Computed values

Crystal	Symmetry	Case	Functional	Remark	Result
boron arsenide	-	two-dimensional crystal	HSE06 hybrid DFT	-	VBM depth below vacuum 5.15 eV
WGeSi	Cmcm	(1 0 0) face, film thickness 4.6 Å	DFT (PBEsol)	-	E_surf 2.14 J/m²
rhombohedral molybdenum diboride	-	(11-20) face, film thickness 9.1 Å	DFT (PBEsol)	doubtful: it includes the strain energy of another functional's geometry	E_surf 3.51 J/m²
rock-salt cadmium(II) oxide	-	Al substitutional on Cd (Al_Cd), on 1 of 16 sublattice sites	r2SCAN meta-GGA	-	a-axis length 4.698 Å; average bond length at the dopant site (6 nearest neighbors) 2.001 Å; ΔV_atom/V_atom -1.651 %
fcc ruthenium metal	-	(1 1 0) face, film thickness 8.0 Å	PET-MAD-S 1.6 (machine-learned potential)	-	E_surf 2.96 J/m²
Cs2TaCl6 (cesium tantalum chloride)	I4/mmm	-	DFT (PBE)	doubtful: the average over energy may be far from the value at the Fermi level itself, and can even change the other way	average DOS within approximately ±0.4 eV of the Fermi level 0.564 states/eV per atom
LaSO	Cmce	N substitutional on S (N_S), 25% N doping	DFT-LDA	doubtful: the moment doesn't fit the electron count, so bands are partly filled on this k-mesh	net μ_spin per cell 0.851 μ_B; max. atomic spin moment ms 0.292 μ_B
Na2TaNbO6 (sodium tantalum niobium oxide)	R3	-	WC	-	formation energy from the elements -2.64 eV/atom